Computed values

non-crystalline In-Ga oxide of metal composition In:Ga = 1:5, O atom (bonded to 1 In and 3 Ga; 2.31 Å from the defect) at an O vacancy (charge +2; the missing O was bonded to 1 In and 2 Ga; nearest metals Ga at 2.1 Å, Ga at 2.3 Å, In at 2.4 Å, Ga at 3.1 Å and Ga at 3.2 Å) by HSE06 on r2SCAN geometries (remark: such values missed their lab check; a learned potential made the glass; includes a lasting rearrangement of the glass) → ¹⁷O quadrupolar coupling constant C_Q 4.57 MHz
non-crystalline In-Ga oxide of metal composition In:Ga = 2:1, O atom (bonded to 3 In and 1 Ga; 3.70 Å from the defect) at an O vacancy holding two H (charge +2; as one H on metal and a hydroxyl; the missing O was bonded to 1 In and 2 Ga; nearest metals Ga at 2.0 Å, Ga at 2.1 Å, In at 2.4 Å, In at 3.0 Å and Ga at 3.7 Å) by LAK on r2SCAN geometries (remark: such values missed their lab check; a learned potential made the glass) → ¹⁷O quadrupolar coupling constant C_Q 1.83 MHz
amorphous oxide with a metal composition of In:Ga:Zn = 1:4:1, O atom (bonded to 2 In, 1 Ga and 1 Zn; to 1 In, 1 Ga and 1 Zn without the defect; 2.68 Å from the defect) at an O vacancy holding two H (charge +2; as one H on metal and a hydroxyl; the missing O was bonded to 1 In, 1 Ga and 2 Zn; nearest metals Zn at 1.9 Å, Zn at 2.0 Å, Ga at 2.2 Å, In at 2.4 Å and Ga at 3.5 Å) by LAK on r2SCAN geometries (remark: such values missed their lab check; a learned potential made the glass; the structure isn't a minimum in HSE06; the sign means little, as η is near 1) → ¹⁷O quadrupolar coupling constant C_Q 3.59 MHz
amorphous oxide with a metal composition of In:Ga:Zn = 2:1:2, O atom (bonded to 2 In, 1 Ga and 1 Zn; 3.13 Å from the defect) at an O vacancy with one H 2.2 Å away (charge -1; as H on metal; the missing O was bonded to 1 In and 3 Zn; the metals nearest to the vacant site are Zn at 1.5 Å, In at 1.9 Å, Zn at 2.4 Å, Zn at 2.5 Å and Zn at 3.7 Å) by LAK on r2SCAN geometries (remark: such values missed their lab check; a learned potential made the glass; metals trap two of the electrons, and in HSE06 such forms are almost never as stable as charge +1) → ¹⁷O quadrupolar coupling constant C_Q 1.69 MHz
amorphous In-Zn oxide (In:Zn = 5:1), O atom (bonded to 3 In; 3.18 Å from the defect) at interstitial H (charge +1; as a hydroxyl; nearest metals In at 2.5 Å, In at 2.6 Å, In at 2.7 Å, In at 2.8 Å and In at 3.2 Å) by r2SCAN (remark: such values missed their lab check; a learned potential made the glass) → ¹⁷O quadrupolar coupling constant C_Q 5.04 MHz, electric field gradient asymmetry parameter 0.28
amorphous oxide with a metal composition of In:Ga:Zn = 2:3:1, O atom (bonded to 1 In, 1 Ga and 2 Zn; 2.67 Å from the defect) at interstitial H (charge -1; as H on metal; nearest metals In at 1.7 Å, Zn at 2.7 Å, Zn at 2.9 Å, Ga at 3.3 Å and Ga at 3.8 Å) by LAK on r2SCAN geometries (remark: such values missed their lab check; a learned potential made the glass; usually not the lowest form at this charge; includes a lasting rearrangement of the glass) → ¹⁷O quadrupolar coupling constant C_Q -1.50 MHz
amorphous In-Ga-Zn oxide (In:Ga:Zn = 5:1:6), O atom (bonded to 1 In, 1 Ga and 1 Zn; 3.70 Å from the defect) at interstitial H (charge -1; as a hydroxyl; nearest metals Zn at 2.3 Å, Zn at 2.4 Å, Zn at 2.5 Å, In at 2.9 Å and Zn at 2.9 Å) by r2SCAN (remark: such values missed their lab check; a learned potential made the glass; it may ionize in a larger cell; metals trap two of the electrons, and in HSE06 such forms are almost never as stable as charge +1; includes a lasting rearrangement of the glass) → ¹⁷O quadrupolar coupling constant C_Q 5.16 MHz, electric field gradient asymmetry parameter 0.27
non-crystalline In-Zn oxide of metal composition In:Zn = 1:3, O atom (bonded to 2 In and 2 Zn; 3.28 Å from the defect) at an O vacancy with one H 2.1 Å away (charge -1; as H on metal; the missing O was bonded to 2 In and 2 Zn; the metals nearest to the vacant site are Zn at 1.7 Å, In at 2.0 Å, Zn at 2.3 Å, In at 2.6 Å and Zn at 2.6 Å) by LAK on r2SCAN geometries (remark: such values missed their lab check; a learned potential made the glass; it may ionize in a larger cell; metals trap two of the electrons, and in HSE06 such forms are almost never as stable as charge +1) → ¹⁷O quadrupolar coupling constant C_Q 2.85 MHz
non-crystalline In-Ga oxide of metal composition In:Ga = 1:2, O atom (bonded to 1 In and 2 Ga; 2.73 Å from the defect) at an O vacancy holding one H (charge +1; as H on metal; the missing O was bonded to 2 In and 1 Ga; nearest metals Ga at 1.7 Å, In at 2.1 Å, In at 2.3 Å, Ga at 3.4 Å and Ga at 3.5 Å) by r2SCAN (remark: such values missed their lab check; a learned potential made the glass) → ¹⁷O quadrupolar coupling constant C_Q 6.36 MHz, electric field gradient asymmetry parameter 0.34
amorphous In-Ga-Zn oxide (In:Ga:Zn = 3:1:2), O atom (bonded to 2 In and 1 Ga; 3.59 Å from the defect) at an O vacancy (charge +2; the missing O was bonded to 2 In, 1 Ga and 1 Zn; nearest metals In at 1.9 Å, Ga at 2.0 Å, In at 2.6 Å, In at 2.9 Å and Zn at 3.2 Å) by HSE06 on r2SCAN geometries (remark: such values missed their lab check; a learned potential made the glass; includes a lasting rearrangement of the glass; the sign means little, as η is near 1) → ¹⁷O quadrupolar coupling constant C_Q -5.08 MHz
amorphous oxide with a metal composition of In:Ga:Zn = 3:1:1, O atom (bonded to 2 In and 1 Zn; 3.83 Å from the defect) at interstitial H (charge -1; as a hydroxyl; nearest metals Zn at 2.4 Å, In at 2.6 Å, Ga at 2.6 Å, In at 2.7 Å and In at 2.9 Å) by HSE06 on r2SCAN geometries (remark: such values missed their lab check; a learned potential made the glass; metals trap two of the electrons, and in HSE06 such forms are almost never as stable as charge +1; includes a lasting rearrangement of the glass) → ¹⁷O quadrupolar coupling constant C_Q 4.42 MHz
amorphous oxide with a metal composition of In:Ga:Zn = 1:2:1, O atom (bonded to 1 In and 2 Ga; 2.64 Å from the defect) at an O vacancy holding two H (charge 0; as two H on metals; the missing O was bonded to 2 In, 1 Ga and 1 Zn; nearest metals Zn at 2.1 Å, In at 2.2 Å, Ga at 2.3 Å, In at 2.4 Å and In at 3.3 Å) by LAK on r2SCAN geometries (remark: such values missed their lab check; a learned potential made the glass) → ¹⁷O quadrupolar coupling constant C_Q 5.11 MHz
non-crystalline In-Ga oxide of metal composition In:Ga = 1:1, O atom (bonded to 2 In and 2 Ga; 3.35 Å from the defect) at an O vacancy holding one H (charge -1; as H on metal; the missing O was bonded to 2 In and 2 Ga; nearest metals Ga at 2.3 Å, In at 2.3 Å, Ga at 2.5 Å, In at 2.7 Å and Ga at 2.8 Å) by LAK on r2SCAN geometries (remark: such values missed their lab check; a learned potential made the glass; it may ionize in a larger cell; metals trap two of the electrons, and in HSE06 such forms are almost never as stable as charge +1) → ¹⁷O quadrupolar coupling constant C_Q -3.38 MHz
amorphous oxide with a metal composition of In:Ga:Zn = 3:2:1, O atom (bonded to 2 In and 1 Ga; 2.62 Å from the defect) at interstitial H (charge -1; as H on metal; nearest metals Zn at 1.6 Å, In at 1.9 Å, In at 2.8 Å, Ga at 3.1 Å and In at 3.4 Å) by r2SCAN (remark: such values missed their lab check; a learned potential made the glass; usually not the lowest form at this charge; includes a lasting rearrangement of the glass) → ¹⁷O quadrupolar coupling constant C_Q 5.32 MHz, electric field gradient asymmetry parameter 0.41
non-crystalline Ga-Zn oxide of metal composition Ga:Zn = 1:2, O atom (bonded to 1 Ga and 3 Zn; 3.15 Å from the defect) (the lower in coupling of 2 such) at an O vacancy (charge 0; the missing O was bonded to 1 Ga and 3 Zn; nearest metals Zn at 1.4 Å, Zn at 1.8 Å, Zn at 1.8 Å, Ga at 3.2 Å and Zn at 3.2 Å) by r2SCAN (remark: such values missed their lab check; a learned potential made the glass; includes a lasting rearrangement of the glass; the sign means little, as η is near 1) → ¹⁷O quadrupolar coupling constant C_Q -2.79 MHz, electric field gradient asymmetry parameter 0.98
amorphous oxide with a metal composition of In:Ga:Zn = 1:1:4, O atom (bonded to 4 Zn; 3.73 Å from the defect) at an O vacancy (charge 0; the missing O was bonded to 1 Ga and 2 Zn; nearest metals Ga at 1.5 Å, Zn at 1.7 Å, Zn at 2.2 Å, Zn at 3.1 Å and Zn at 3.2 Å) by LAK on r2SCAN geometries (remark: such values missed their lab check; a learned potential made the glass) → ¹⁷O quadrupolar coupling constant C_Q -2.17 MHz
non-crystalline Ga-Zn oxide of metal composition Ga:Zn = 1:1, O atom (bonded to 3 Ga; 2.86 Å from the defect) at an O vacancy holding one H (charge +1; as H on metal; the missing O was bonded to 1 Ga and 3 Zn; nearest metals Ga at 1.9 Å, Zn at 2.1 Å, Zn at 2.7 Å, Ga at 2.8 Å and Zn at 3.1 Å) by r2SCAN (remark: such values missed their lab check; a learned potential made the glass) → ¹⁷O quadrupolar coupling constant C_Q 6.06 MHz, electric field gradient asymmetry parameter 0.29
non-crystalline In-Zn oxide of metal composition In:Zn = 2:1, O atom (bonded to 3 In; 3.57 Å from the defect) at an O vacancy holding one H (charge +1; as H on metal; the missing O was bonded to 3 In and 1 Zn; nearest metals In at 2.0 Å, Zn at 2.2 Å, In at 2.2 Å, In at 2.7 Å and Zn at 3.3 Å) by LAK on r2SCAN geometries (remark: such values missed their lab check; a learned potential made the glass) → ¹⁷O quadrupolar coupling constant C_Q 1.69 MHz
non-crystalline In-Ga oxide of metal composition In:Ga = 3:1, O atom (bonded to 3 In at 2.09 to 2.23 Å), defect-free, quenched sample 5 by r2SCAN with semicore states (remark: such values missed their lab check; a learned potential made the glass) → ¹⁷O quadrupolar coupling constant C_Q 1.77 MHz
non-crystalline Ga2O3, O atom (bonded to 4 Ga; 3.67 Å from the defect) at interstitial H (charge -1; as a hydroxyl; nearest metals Ga at 2.4 Å, Ga at 2.5 Å, Ga at 2.7 Å, Ga at 3.3 Å and Ga at 3.3 Å) by LAK on r2SCAN geometries (remark: such values missed their lab check; a learned potential made the glass; metals trap two of the electrons; includes a lasting rearrangement of the glass; the sign means little, as η is near 1) → ¹⁷O quadrupolar coupling constant C_Q 1.76 MHz
non-crystalline In2O3, O atom (bonded to 4 In at 2.10 to 2.22 Å), defect-free, quenched sample 5 by LAK on r2SCAN geometries (remark: such values missed their lab check; a learned potential made the glass) → ¹⁷O quadrupolar coupling constant C_Q -1.18 MHz
amorphous oxide with a metal composition of In:Ga:Zn = 4:2:3, O atom (bonded to 1 In, 1 Ga and 1 Zn; 3.65 Å from the defect) at an O vacancy holding one H (charge -1; as H on metal; the missing O was bonded to 2 In and 2 Zn; nearest metals In at 1.7 Å, In at 2.1 Å, Zn at 2.3 Å, Zn at 2.3 Å and In at 3.2 Å) by r2SCAN (remark: such values missed their lab check; a learned potential made the glass; metals trap two of the electrons, and in HSE06 such forms are almost never as stable as charge +1) → ¹⁷O quadrupolar coupling constant C_Q 3.90 MHz, electric field gradient asymmetry parameter 0.45
amorphous oxide with a metal composition of In:Ga:Zn = 1:1:2, O atom (bonded to 2 Ga and 1 Zn; 3.75 Å from the defect) at an O vacancy holding one H (charge +1; as H on metal; the missing O was bonded to 1 In and 2 Zn; nearest metals Zn at 1.9 Å, Zn at 1.9 Å, In at 2.8 Å, Ga at 3.2 Å and Ga at 3.4 Å) by HSE06 on r2SCAN geometries (remark: such values missed their lab check; a learned potential made the glass) → ¹⁷O quadrupolar coupling constant C_Q 4.71 MHz
amorphous In-Ga-Zn oxide (In:Ga:Zn = 1:3:2), O atom (bonded to 1 Ga and 2 Zn; 3.39 Å from the defect) at an O vacancy (charge 0; the missing O was bonded to 3 Ga; nearest metals Ga at 1.6 Å, Ga at 2.5 Å, Zn at 2.6 Å, Ga at 2.6 Å and Ga at 3.3 Å) by r2SCAN (remark: such values missed their lab check; a learned potential made the glass) → ¹⁷O quadrupolar coupling constant C_Q 5.50 MHz, electric field gradient asymmetry parameter 0.44
amorphous oxide with a metal composition of In:Ga:Zn = 4:1:1, O atom (bonded to 3 In; 3.03 Å from the defect) at an O vacancy (charge 0; the missing O was bonded to 4 In; nearest metals In at 1.9 Å, In at 2.2 Å, In at 2.3 Å, In at 2.7 Å and In at 3.9 Å) by HSE06 on r2SCAN geometries (remark: such values missed their lab check; a learned potential made the glass) → ¹⁷O quadrupolar coupling constant C_Q 5.58 MHz
non-crystalline In-Zn oxide of metal composition In:Zn = 1:2, O atom (bonded to 2 In and 2 Zn; 3.88 Å from the defect) at interstitial H (charge -1; as H on metal; nearest metals Zn at 1.6 Å, In at 2.2 Å, Zn at 2.4 Å, Zn at 3.1 Å and In at 3.3 Å) by HSE06 on r2SCAN geometries (remark: such values missed their lab check; a learned potential made the glass; usually not the lowest form at this charge) → ¹⁷O quadrupolar coupling constant C_Q -1.31 MHz
non-crystalline Ga-Zn oxide of metal composition Ga:Zn = 1:5, O atom (bonded to 2 Ga and 1 Zn; 3.42 Å from the defect) at interstitial H (charge -1; as a hydroxyl; nearest metals Zn at 2.3 Å, Zn at 2.4 Å, Zn at 2.5 Å, Ga at 2.5 Å and Zn at 2.7 Å) by LAK on r2SCAN geometries (remark: such values missed their lab check; a learned potential made the glass; metals trap two of the electrons, and in HSE06 such forms are almost never as stable as charge +1; includes a lasting rearrangement of the glass) → ¹⁷O quadrupolar coupling constant C_Q 5.31 MHz
amorphous In-Ga-Zn oxide (In:Ga:Zn = 2:1:1), O atom (bonded to 1 Ga and 2 Zn; 3.71 Å from the defect) at an O vacancy (charge +2; the missing O was bonded to 3 In and 1 Ga; nearest metals In at 2.2 Å, In at 2.3 Å, Ga at 2.4 Å, In at 2.5 Å and In at 3.3 Å) by LAK on r2SCAN geometries (remark: such values missed their lab check; a learned potential made the glass) → ¹⁷O quadrupolar coupling constant C_Q 5.17 MHz
amorphous Ga-Zn oxide (Ga:Zn = 2:1), O atom (bonded to 2 Ga and 2 Zn; to 1 Ga and 2 Zn without the defect; 2.59 Å from the defect) at interstitial H (charge -1; as a hydroxyl; nearest metals Ga at 2.4 Å, Ga at 2.4 Å, Ga at 2.7 Å, Zn at 2.8 Å and Ga at 3.1 Å) by r2SCAN (remark: such values missed their lab check; a learned potential made the glass; metals trap two of the electrons; includes a lasting rearrangement of the glass) → ¹⁷O quadrupolar coupling constant C_Q -2.95 MHz, electric field gradient asymmetry parameter 0.64
InGaZnO4 (amorphous, quench rate = 3 K/ps), O atom (bonded to 1 In and 3 Zn at 1.96 to 2.21 Å), defect-free, quenched sample 6 by LAK on r2SCAN geometries (remark: such values missed their lab check; a learned potential made the glass) → ¹⁷O quadrupolar coupling constant C_Q 3.30 MHz
non-crystalline Ga-Zn oxide of metal composition Ga:Zn = 5:1, O atom (bonded to 3 Ga; 3.27 Å from the defect) at interstitial H (charge -1; as H on metal; nearest metals Zn at 1.7 Å, Ga at 1.7 Å, Ga at 2.6 Å, Ga at 2.6 Å and Ga at 3.3 Å) by r2SCAN (remark: such values missed their lab check; a learned potential made the glass; usually not the lowest form at this charge) → ¹⁷O quadrupolar coupling constant C_Q 5.66 MHz, electric field gradient asymmetry parameter 0.17
amorphous oxide with a metal composition of In:Ga:Zn = 1:3:6, O atom (bonded to 1 In, 1 Ga and 2 Zn at 1.83 to 2.33 Å), defect-free, quenched sample 5 by LAK on r2SCAN geometries (remark: such values missed their lab check; a learned potential made the glass) → ¹⁷O quadrupolar coupling constant C_Q 3.08 MHz